Computed values

r²SCAN run on rutile-type tantalum(IV) oxide finished: CIE 1976 lightness = 67, a* (CIELAB colour) = 0.00, yellowness (b*) = 0.00, colour coordinate C* (CIELAB) = 1
r²SCAN run on Y4AuSe3 [Cmmm, No. 65] finished: CIE 1976 lightness = 67, a* (CIELAB colour) = -3, yellowness (b*) = 8, colour coordinate C* (CIELAB) = 9
r²SCAN run on VMnSb [F-43m, No. 216] finished: CIE 1976 lightness = 69, a* (CIELAB colour) = 6, yellowness (b*) = -5, colour coordinate C* (CIELAB) = 8
r²SCAN run on MgPd4Al3 [P4/mmm, No. 123] finished: CIE 1976 lightness = 82, a* (CIELAB colour) = 9, yellowness (b*) = 45, colour coordinate C* (CIELAB) = 46
r²SCAN run on Sc5Ru4Hg [P4/mmm, No. 123] finished: CIE 1976 lightness = 72, a* (CIELAB colour) = -3, yellowness (b*) = 3, colour coordinate C* (CIELAB) = 4
r²SCAN run on Ca2Rh2O7 [Fd-3m] finished: CIE 1976 lightness = 43, a* (CIELAB colour) = 10, yellowness (b*) = -18, colour coordinate C* (CIELAB) = 20
r²SCAN run on Y5Ir2Ge [I4/mcm, No. 140] finished: CIE 1976 lightness = 77, a* (CIELAB colour) = 0.00, yellowness (b*) = 2, colour coordinate C* (CIELAB) = 2
r²SCAN run on Zr2Zn3 [P4/mbm] finished: CIE 1976 lightness = 82, a* (CIELAB colour) = -5, yellowness (b*) = 9, colour coordinate C* (CIELAB) = 10
r²SCAN run on Y5MgPd6 [Immm, No. 71] finished: CIE 1976 lightness = 77, a* (CIELAB colour) = 8, yellowness (b*) = 21, colour coordinate C* (CIELAB) = 23
r²SCAN run on NiIrTe6 [R-3, No. 148] finished: CIE 1976 lightness = 83, a* (CIELAB colour) = 1, yellowness (b*) = 4, colour coordinate C* (CIELAB) = 4
r²SCAN run on Y2TiRh4P3 [P-4m2] finished: CIE 1976 lightness = 75, a* (CIELAB colour) = -3, yellowness (b*) = 1, colour coordinate C* (CIELAB) = 3
r²SCAN run on NaTl (sodium thallide) [P6_3/mmc, No. 194] finished: CIE 1976 lightness = 86, a* (CIELAB colour) = -1, yellowness (b*) = 6, colour coordinate C* (CIELAB) = 6
r²SCAN run on Sc4BiP3 [P6_3/mmc, No. 194] finished: CIE 1976 lightness = 71, a* (CIELAB colour) = 0.00, yellowness (b*) = 2, colour coordinate C* (CIELAB) = 2
r²SCAN run on Y3Pt4Si4 [Immm] finished: CIE 1976 lightness = 75, a* (CIELAB colour) = 0.00, yellowness (b*) = 5, colour coordinate C* (CIELAB) = 5
r²SCAN run on Sr2Cu9Al [Cmmm, No. 65] finished: CIE 1976 lightness = 85, a* (CIELAB colour) = 1, yellowness (b*) = 10, colour coordinate C* (CIELAB) = 10
r²SCAN run on TiCo4Zn [F-43m] finished: CIE 1976 lightness = 82, a* (CIELAB colour) = 2, yellowness (b*) = 2, colour coordinate C* (CIELAB) = 3
r²SCAN run on Sr2PdAu4Ga3 [P-4m2, No. 115] finished: CIE 1976 lightness = 84, a* (CIELAB colour) = 0.00, yellowness (b*) = 3, colour coordinate C* (CIELAB) = 3
r²SCAN run on Pd3PtGe2 [Ibam] finished: CIE 1976 lightness = 78, a* (CIELAB colour) = 5, yellowness (b*) = 6, colour coordinate C* (CIELAB) = 7
r²SCAN run on HfPd5Cu2 [I4/mmm, No. 139] finished: CIE 1976 lightness = 82, a* (CIELAB colour) = -3, yellowness (b*) = 0.00, colour coordinate C* (CIELAB) = 3
r²SCAN run on TiPd3In2 [Cmmm, No. 65] finished: CIE 1976 lightness = 78, a* (CIELAB colour) = -1, yellowness (b*) = 0.00, colour coordinate C* (CIELAB) = 1
r²SCAN run on SrNiZn [C2/m, No. 12] finished: CIE 1976 lightness = 79, a* (CIELAB colour) = -1, yellowness (b*) = 0.00, colour coordinate C* (CIELAB) = 1
r²SCAN run on Yb2BeSi3 [Fmmm] finished: CIE 1976 lightness = 72, a* (CIELAB colour) = -1, yellowness (b*) = 0.00, colour coordinate C* (CIELAB) = 1
r²SCAN run on LaTcRhSi2 [I-4m2, No. 119] finished: CIE 1976 lightness = 76, a* (CIELAB colour) = -1, yellowness (b*) = 7, colour coordinate C* (CIELAB) = 7
r²SCAN run on Sr3IrC4 [C2/m, No. 12] finished: CIE 1976 lightness = 64, a* (CIELAB colour) = -1, yellowness (b*) = -1, colour coordinate C* (CIELAB) = 1
r²SCAN run on Zr5Zn2 [C2/c] finished: CIE 1976 lightness = 81, a* (CIELAB colour) = 0.00, yellowness (b*) = 1, colour coordinate C* (CIELAB) = 1
r²SCAN run on kappa-Hf9Mo4B finished: CIE 1976 lightness = 80, a* (CIELAB colour) = -1, yellowness (b*) = 1, colour coordinate C* (CIELAB) = 1
r²SCAN run on NbPd6Au5 [Cmmm] finished: CIE 1976 lightness = 85, a* (CIELAB colour) = 0.00, yellowness (b*) = 4, colour coordinate C* (CIELAB) = 4
r²SCAN run on MgTaNi2 [P4/mmm, No. 123] finished: CIE 1976 lightness = 77, a* (CIELAB colour) = 6, yellowness (b*) = 5, colour coordinate C* (CIELAB) = 8
r²SCAN run on PdCu4Zn [C2/m, No. 12] finished: CIE 1976 lightness = 84, a* (CIELAB colour) = 2, yellowness (b*) = 6, colour coordinate C* (CIELAB) = 6
r²SCAN run on LaMg5Pd2 [Immm, No. 71] finished: CIE 1976 lightness = 87, a* (CIELAB colour) = -1, yellowness (b*) = 7, colour coordinate C* (CIELAB) = 7
r²SCAN run on TiNi2Ru [P4/mmm, No. 123] finished: CIE 1976 lightness = 85, a* (CIELAB colour) = -1, yellowness (b*) = 0.00, colour coordinate C* (CIELAB) = 1
r²SCAN run on TaNbPt14 [P4/mmm, No. 123] finished: CIE 1976 lightness = 86, a* (CIELAB colour) = 0.00, yellowness (b*) = 4, colour coordinate C* (CIELAB) = 4